With PBEsol, we obtain for the neutral point defect In(Ga) in In-Ga compound InGa [Pm-3m, No. 221] (periodic cell with 32 atoms) (remark: doubtful) a DOS within ~0.4 eV of EF of 0.480 states/eV per atom.

With PBE+D3(BJ), we obtain for Pb substituting for Sb in SbI4 [Imma] (1 in 6) a DOS within ~0.4 eV of EF of 0.652 states/eV per atom.

With PBE, we obtain for a neutral Ba vacancy in BaSrZrNbO6 [F-43m] (40-atom cell) (remark: doubtful) a DOS within ~0.4 eV of EF of 0.155 states/eV per atom.

Calculations on the point defect Bi(Te) (site 2 of 4) in MoTe2 (molybdenum telluride) [P21/m, No. 11] (12.5% Bi-doped) with rev-vdW-DF2 yield a DOS within ~0.4 eV of EF of 0.432 states/eV per atom.

Calculations on Ni2AlO4 (nickel aluminum oxide) [I41/amd, No. 141] with r2SCAN (remark: not the ground state; doubtful) yield a DOS within ~0.4 eV of EF of 0.404 states/eV per atom.

With r²SCAN+SOC, we obtain for substitutional vanadium on the tungsten site (next to 1 Ge and 9 Si) in W3GeSi5 [Fmm2, No. 42] (1 out of 9) (remark: doubtful) a DOS within ~0.4 eV of EF of 0.170 states/eV per atom.

Calculations on NbN (niobium nitride) [Fm-3m, No. 225] with PBEsol yield a DOS within ~0.4 eV of EF of 0.444 states/eV per atom and a Γ-point frequency of the computational cell's topmost phonon branch of 468.3 1/cm.

Calculations on the neutral point defect Bi(Ru) in BiRuO3 (bismuth ruthenium oxide) [R3c, No. 161] (periodic cell with 30 atoms) with PBE yield a DOS within ~0.4 eV of EF of 0.432 states/eV per atom.

Calculations on the Mo-Au compound MoAu5 [P-3m1, No. 164] with PBE yield a DOS within ~0.4 eV of EF of 0.830 states/eV per atom, a Drude ħω_p (rms average over x, y and z) of 3.370 eV, a Drude plasma frequency for light polarized in the basal plane of 2.354 eV, an intraband plasma energy for polarisation parallel to the c axis of 4.795 eV, a product of resistivity and electron mean free path, averaged over directions of 13.81 10⁻¹⁶ Ω m² and an ab-plane ρ × λ of 22.89 10⁻¹⁶ Ω m².

Calculations on WMo2Ge6 (tungsten molybdenum germanide) [C2/m, No. 12] with r2SCAN yield a DOS within ~0.4 eV of EF of 0.201 states/eV per atom.

With r2SCAN, we obtain for an isolated sheet of B2CTe a DOS within ~0.4 eV of EF of 0.222 states/eV per atom.

Calculations on a neutral Ba-on-Hf antisite in BaHfSbBi [R3m] (28-atom cell) with PBEsol yield a DOS within ~0.4 eV of EF of 0.320 states/eV per atom.

With PBE+D3(BJ), we obtain for the point defect Cl(S) (site 6 of 7) in Ge5S7Se3 [P3m1, No. 156] (3.57% Cl-doped) a DOS within ~0.4 eV of EF of 0.197 states/eV per atom.

Calculations on a neutral Cu-on-Al antisite (next to 5 Al and 6 Cu) in η2-AlCu [C2/m] (30-atom cell) with PBEsol yield a DOS within ~0.4 eV of EF of 0.216 states/eV per atom.

With r2SCAN, we obtain for the point defect As(Si) (site 3 of 4) in Pt3PdSi4 (platinum palladium silicide) [Pm, No. 6] (1 out of 16) a DOS within ~0.4 eV of EF of 0.250 states/eV per atom.

Calculations on In substituting for Si in Co2FeSi [Fm-3m] (1 in 8) with PBE (remark: doubtful) yield a DOS within ~0.4 eV of EF of 0.677 states/eV per atom and a spin polarization P close to the Fermi level of -41.13 %.

Calculations on the point defect C(B) (site 2 of 3) in omega-WB2 (12.5% C-doped) with r2SCAN yield a DOS within ~0.4 eV of EF of 0.392 states/eV per atom.

With r2SCAN, we obtain for CoFe2O4 (cobalt iron oxide) [Fd-3m, No. 227] a DOS within ~0.4 eV of EF of 0.957 states/eV per atom, a spin polarization P close to the Fermi level of 12.99 % and a largest on-site spin moment of 2.990 μB.

With PBE, we obtain for Ta2WMoC4 (tantalum tungsten molybdenum carbide) [C2, No. 5] a DOS within ~0.4 eV of EF of 0.534 states/eV per atom.

With PBEsol, we obtain for In2PSb [P3m1, No. 156] (remark: doubtful) a DOS within ~0.4 eV of EF of 0.072 states/eV per atom.

Calculations on TiVP2Te6 [C2] with optB86b-vdW yield a DOS within ~0.4 eV of EF of 0.606 states/eV per atom, a spin polarization P close to the Fermi level of 17.09 % and a largest on-site spin moment of 1.944 μB.

Calculations on the Ru-Co-Al compound RuCoAl12 [Amm2, No. 38] with PBE yield a DOS within ~0.4 eV of EF of 0.356 states/eV per atom.

With r2SCAN, we obtain for the neutral point defect Th(Al) (12-fold site) in Th-Cr-Al compound ThCr4Al8 [I4/mmm, No. 139] (periodic cell with 26 atoms) (remark: doubtful) a DOS within ~0.4 eV of EF of 0.591 states/eV per atom, a spin polarization P close to the Fermi level of 0.25 %, a net μ_spin per cell of 0.174 μB and a largest on-site spin moment of 2.472 μB.

With optB88-vdW, we obtain for the point defect C(N) (site 2 of 7) in Al4B4N7As [Pm, No. 6] (14.3% C-doped) a DOS within ~0.4 eV of EF of 0.031 states/eV per atom.

Calculations on Zr2TaC (zirconium tantalum carbide) [P63/mmc, No. 194] with PBEsol yield a DOS within ~0.4 eV of EF of 0.808 states/eV per atom.

With LAK, we obtain for Ba substituting for La in LaIr3B2 [P6/mmm] (25% Ba) a DOS within ~0.4 eV of EF of 0.206 states/eV per atom.

With PBEsol, we obtain for VW2NbO8 (vanadium tungsten niobium oxide) [Pmmm, No. 47] (remark: doubtful) a DOS within ~0.4 eV of EF of 0.518 states/eV per atom.

With r2SCAN, we obtain for the Fe-Pt-Ni compound FePt2Ni [P4/mmm, No. 123] a DOS within ~0.4 eV of EF of 0.585 states/eV per atom, a spin polarization P close to the Fermi level of -52.57 % and a largest on-site spin moment of 3.461 μB.

Calculations on the point defect O(N) (site 1 of 3) in Hf3Zr2N5 (hafnium zirconium nitride) [R-3m, No. 166] (6.67% O-doped) with PBE yield a DOS within ~0.4 eV of EF of 0.330 states/eV per atom.

With r²SCAN+rVV10, we obtain for AgAuCu2In8 [P422] a DOS within ~0.4 eV of EF of 0.334 states/eV per atom.

With revTPSS, we obtain for Pt5TlSi (platinum thallium silicide) [P4/mmm, No. 123] (biaxially strained by +2.25% in the ordered crystal's own (001) plane) (remark: doubtful) a DOS within ~0.4 eV of EF of 0.456 states/eV per atom.

Calculations on Cr2MoO9 (chromium molybdenum oxide) [Cmmm, No. 65] with PBEsol (remark: doubtful) yield a DOS within ~0.4 eV of EF of 0.339 states/eV per atom.